Calculated properties

compound, case, method, remark, result
amorphous oxide with a metal composition of In:Ga:Zn = 2:1:2, "In atom (bonded to 4 O; 3.46 Å from the defect) at an O vacancy holding one H (charge +1; as H on metal; the missing O was bonded to 1 In, 1 Ga and 1 Zn; nearest metals Ga at 1.8 Å, Zn at 1.9 Å, In at 2.2 Å, In at 3.5 Å and Ga at 3.5 Å)", r2SCAN, "such values missed their lab check, which had only other elements; a learned potential made the glass", ¹¹⁵In quadrupole coupling C_Q (eQV_zz/h) 322 MHz; quadrupole asymmetry parameter η 0.09
amorphous oxide with a metal composition of In:Ga:Zn = 3:1:2, "In atom (bonded to 5 O at 2.04 to 2.29 Å), non-defective cell, melt-quench realization 2", r2SCAN, "such values missed their lab check, which had only other elements; a learned potential made the glass", ¹¹⁵In quadrupole coupling C_Q (eQV_zz/h) 212 MHz; quadrupole asymmetry parameter η 0.83
"InGaZnO4 (amorphous, low density, 5.24 g/cm³)", "In atom (bonded to 5 O; to 6 O without the defect; 2.36 Å from the defect) at an O vacancy (charge 0; the missing O was bonded to 2 In and 1 Ga; nearest metals In at 2.4 Å, In at 2.5 Å, Ga at 3.1 Å, Ga at 3.4 Å and In at 3.5 Å)", r2SCAN, "such values missed their lab check, which had only other elements; a learned potential made the glass", ¹¹⁵In quadrupole coupling C_Q (eQV_zz/h) 121 MHz; quadrupole asymmetry parameter η 0.87
amorphous oxide with a metal composition of In:Ga:Zn = 3:2:1, "In atom (bonded to 6 O at 2.11 to 2.44 Å), non-defective cell, melt-quench realization 1", LAK on r²SCAN geometries, "such values missed their lab check, which had only other elements; a learned potential made the glass", ¹¹⁵In quadrupole coupling C_Q (eQV_zz/h) -214 MHz
amorphous In-Ga mixed oxide with a molar In-to-Ga ratio of 1:5, "In atom (bonded to 6 O; 3.99 Å from the defect) at interstitial H (charge -1; as a hydroxyl; nearest metals Ga at 2.5 Å, In at 2.5 Å, Ga at 2.5 Å, Ga at 2.8 Å and In at 2.9 Å)", LAK on r²SCAN geometries, "such values missed their lab check, which had only other elements; a learned potential made the glass; metals trap two of the electrons, and in HSE06 such forms are almost never as stable as charge +1", ¹¹⁵In quadrupole coupling C_Q (eQV_zz/h) 113 MHz
amorphous oxide with a metal composition of In:Ga:Zn = 1:4:1, "In atom (bonded to 5 O at 2.08 to 2.20 Å), non-defective cell, melt-quench realization 2", HSE06 on r²SCAN geometries, "such values missed their lab check, which had only other elements; a learned potential made the glass", ¹¹⁵In quadrupole coupling C_Q (eQV_zz/h) 97 MHz
amorphous oxide with a metal composition of In:Ga:Zn = 5:1:6, "In atom (bonded to 6 O; to 5 O without the defect; 3.69 Å from the defect) at an O vacancy holding one H (charge -1; as H on metal; the missing O was bonded to 1 In, 1 Ga and 1 Zn; nearest metals In at 1.7 Å, In at 2.0 Å, In at 2.3 Å, Zn at 2.3 Å and Zn at 3.7 Å)", HSE06 on r²SCAN geometries, "such values missed their lab check, which had only other elements; a learned potential made the glass; the structure isn't a minimum in HSE06; metals trap two of the electrons, and in HSE06 such forms are almost never as stable as charge +1", ¹¹⁵In quadrupole coupling C_Q (eQV_zz/h) -150 MHz
amorphous In2O3 (a-In2O3), "In atom (bonded to 4 O; to 5 O without the defect; 2.19 Å from the defect) at an O vacancy holding one H (charge -1; as H on metal; the missing O was bonded to 3 In; nearest metals In at 1.8 Å, In at 1.9 Å, In at 2.2 Å, In at 3.5 Å and In at 3.5 Å)", HSE06 on r²SCAN geometries, "such values missed their lab check, which had only other elements; a learned potential made the glass; it may ionize in a larger cell; metals trap two of the electrons, and in HSE06 such forms are almost never as stable as charge +1", ¹¹⁵In quadrupole coupling C_Q (eQV_zz/h) -393 MHz
amorphous oxide with a metal composition of In:Ga:Zn = 4:2:3, "In atom (with a share of the trapped electrons; neighbours O at 2.09, 2.20, 2.20 and 2.33 Å; nearest metal In at 2.75 Å; 2.15 Å from the defect) at an O vacancy holding one H (charge -1; as H on metal; the missing O was bonded to 3 In; nearest metals In at 1.7 Å, In at 2.1 Å, In at 2.3 Å, Ga at 3.0 Å and Zn at 3.1 Å)", r2SCAN, "such values missed their lab check, which had only other elements; a learned potential made the glass; it may ionize in a larger cell; metals trap two of the electrons, and in HSE06 such forms are almost never as stable as charge +1", ¹¹⁵In quadrupole coupling C_Q (eQV_zz/h) -212 MHz; quadrupole asymmetry parameter η 0.42
amorphous In-Ga mixed oxide with a molar In-to-Ga ratio of 3:1, "In atom (with a share of the trapped electrons; neighbours O at 2.06, 2.16, 2.27 and 2.47 Å; nearest metal In at 2.80 Å; 3.88 Å from the defect) at interstitial H (charge -1; as a hydroxyl; nearest metals In at 2.7 Å, In at 2.7 Å, In at 2.7 Å, In at 2.8 Å and In at 2.9 Å)", HSE06 on r²SCAN geometries, "such values missed their lab check, which had only other elements; a learned potential made the glass; it may ionize in a larger cell; metals trap two of the electrons, and in HSE06 such forms are almost never as stable as charge +1", ¹¹⁵In quadrupole coupling C_Q (eQV_zz/h) -389 MHz; quadrupole asymmetry parameter η 0.80
amorphous oxide with a metal composition of In:Ga:Zn = 10:1:1, "In atom (bonded to 6 O; 3.42 Å from the defect) at an O vacancy holding one H (charge +1; as H on metal; the missing O was bonded to 4 In; nearest metals In at 2.2 Å, In at 2.2 Å, In at 2.3 Å, In at 2.3 Å and In at 3.4 Å)", r2SCAN, "such values missed their lab check, which had only other elements; a learned potential made the glass", ¹¹⁵In quadrupole coupling C_Q (eQV_zz/h) 134 MHz; quadrupole asymmetry parameter η 0.45
amorphous In-Ga-Zn oxide (In:Ga:Zn = 5:1:3), "In atom (bonded to 6 O at 2.13 to 2.37 Å), defect-free, quenched sample 1", LAK on r²SCAN geometries, "such values missed their lab check, which had only other elements; a learned potential made the glass", ¹¹⁵In quadrupole coupling C_Q (eQV_zz/h) 187 MHz
amorphous In-Zn mixed oxide with a molar In-to-Zn ratio of 5:1, "In atom (bonded to 5 O at 2.04 to 2.27 Å), non-defective cell, melt-quench realization 1", LAK on r²SCAN geometries, "such values missed their lab check, which had only other elements; a learned potential made the glass", ¹¹⁵In quadrupole coupling C_Q (eQV_zz/h) 274 MHz
amorphous In-Ga-Zn oxide (In:Ga:Zn = 1:1:2), "In atom (bonded to 6 O at 2.09 to 2.34 Å), defect-free, quenched sample 1", r²SCAN with semicore states, "such values missed their lab check, which had only other elements; a learned potential made the glass", ¹¹⁵In quadrupole coupling C_Q (eQV_zz/h) -157 MHz
amorphous oxide with a metal composition of In:Ga:Zn = 1:1:4, "In atom (neighbours O at 2.13, 2.19, 2.21 and 2.33 Å; H at 1.80 Å; nearest metal Zn at 3.07 Å; 1.8 Å from the defect) at interstitial H (charge -1; as H on metal; nearest metals In at 1.8 Å, In at 2.0 Å, Zn at 3.0 Å, Zn at 3.0 Å and Zn at 3.2 Å)", HSE06 on r²SCAN geometries, "such values missed their lab check, which had only other elements; a learned potential made the glass; usually not the lowest form at this charge; includes a lasting rearrangement of the glass", ¹¹⁵In quadrupole coupling C_Q (eQV_zz/h) 389 MHz; quadrupole asymmetry parameter η 0.73
amorphous In-Ga oxide (In:Ga = 2:1), "In atom (bonded to 6 O; 3.44 Å from the defect) at an O vacancy holding one H (charge +1; as H on metal; the missing O was bonded to 2 In and 1 Ga; nearest metals In at 2.0 Å, In at 2.1 Å, Ga at 2.8 Å, In at 3.1 Å and Ga at 3.2 Å)", r2SCAN, "such values missed their lab check, which had only other elements; a learned potential made the glass; includes a lasting rearrangement of the glass", ¹¹⁵In quadrupole coupling C_Q (eQV_zz/h) 150 MHz; quadrupole asymmetry parameter η 0.89